[r2SCAN+rVV10] Sc/Ta co-substituted Pca2₁ ZrO2 (Sc on 3.12% of cation sites, Ta on 3.12% of cation sites), relaxed lattice parameters and positions (zero stress), one Zr30ScTaO64 SQS, no configurational averaging: one third of the trace of the static dielectric tensor at fixed strain = 25.1, ε11^S (static, a = long axis) = 21.5, εb at fixed strain (static) = 27.1, ε33^S (static, polar axis c) = 26.8